clean Ir(111), surface Ir atom (bonded to H and 9 Ir; level with the adsorbate-free surface's top heavy atom; one of 4 alike) beside reacted H2S (split into S (on Ir) and 2 × H (on Ir)), coverage 0.98 per nm²; r2SCAN ΔSCF on r2SCAN+rVV10 geometries (remark: other products may be lower); Ir 4f7/2 binding energy (referenced to the Fermi level, calibrated to one measured line) 60.35 eV; Ir 4f7/2 core-level shift with respect to the substrate line -0.46 eV; initial-state part of BE(Ir 4f7/2) − BE(substrate Ir 4f7/2) -0.46 eV; final-state component of the Ir 4f7/2 CLS (referenced to the substrate line) 0.00 eV